First-principles data

Calculations on La3CoGa [C2/m] with r2SCAN yield a shortest La–Co distance of 2.34 Å, a shortest Ga–Ga distance of 2.59 Å and a shortest La–Ga distance of 3.20 Å.

Calculations on Cu8SeS5 [F-43m] with r2SCAN yield a shortest Cu–S distance of 2.24 Å and a shortest Cu–Se distance of 2.36 Å.

With r2SCAN, we obtain for Y2NiIr3Si4 [P-4m2] a shortest Ir–Si distance of 2.37 Å, a shortest Ni–Si distance of 2.40 Å and a shortest Y–Ir distance of 3.10 Å.

With r2SCAN+rVV10, we obtain for K3 La1 S6 U2 [C2/m] a shortest U–S distance of 2.83 Å, a shortest La–S distance of 2.90 Å and a shortest K–S distance of 3.17 Å.

Calculations on Mo4 Rh1 V5 [P4/mmm] with r2SCAN yield a shortest V–Mo distance of 2.60 Å and a shortest V–Rh distance of 2.66 Å.

With r2SCAN, we obtain for Al3 Ir4 Mn1 [I4/mmm] a shortest Ir–Al distance of 2.58 Å and a shortest Mn–Ir distance of 2.62 Å.

Calculations on O5 Sr2 Ti2 [Cc] with r2SCAN+U yield a shortest Ti–O distance of 1.91 Å and a shortest Sr–O distance of 2.48 Å.

With r2SCAN, we obtain for V6Mo [C2/m] a shortest V–V distance of 2.56 Å and a shortest V–Mo distance of 2.58 Å.

Calculations on Au2 Pd5 Zn1 [I4/mmm] with r2SCAN yield a shortest Pd–Au distance of 2.79 Å, a shortest Pd–Pd distance of 2.79 Å and a shortest Pd–Zn distance of 2.79 Å.

With r2SCAN+U+rVV10, we obtain for Rb2TiBr5 [Pmmm] a shortest Ti–Br distance of 2.57 Å and a shortest Rb–Br distance of 3.68 Å.

Calculations on C22H12N6NiS4 [P-1] with r2SCAN+rVV10 yield a shortest N–H distance of 1.03 Å, a shortest C–H distance of 1.08 Å, a shortest C–N distance of 1.16 Å, a shortest C–C distance of 1.37 Å, a shortest C–S distance of 1.71 Å and a shortest Ni–S distance of 2.14 Å.

Calculations on Co4 Si7 Ta4 [I4/mmm] with r2SCAN yield a shortest Co–Si distance of 2.28 Å, a shortest Si–Si distance of 2.35 Å and a shortest Ta–Si distance of 2.62 Å.

Calculations on anti-CdCl2-type Cs2O with r2SCAN+rVV10 yield a shortest Cs–O distance of 2.83 Å.

With r2SCAN, we obtain for Ru2CrSi [P4/mmm] a shortest Ru–Cr distance of 2.55 Å and a shortest Ru–Si distance of 2.55 Å.

With r2SCAN+rVV10, we obtain for K6H2I3Br [C2/m] a shortest K–H distance of 3.04 Å, a shortest K–Br distance of 3.24 Å and a shortest K–I distance of 3.36 Å.

With r2SCAN, we obtain for Ca3 O6 Tl2 [Pbam] a shortest Tl–O distance of 2.10 Å and a shortest Ca–O distance of 2.30 Å.